Calculated properties

formula & symmetry & theory & m$_h$* (harmonic average over directions) [m_e] \\
\hline
tetragonal Al$_2$BaO$_6$Zr & P4/mmm & mBJ & 2.474 \\